DFT results

DD-PBE0 on HSE06 geometries run on GaAs, Ir at the Ga position (IrGa), defect charge +1, electron spin 1/2, point symmetry close to C_3v (remark: sensitive to the k-mesh) finished: sum of As atomic spin populations = 0.39 electrons, sum of Ga atomic spin populations = 0.22 electrons, sum of Ir atomic spin populations = 0.39 electrons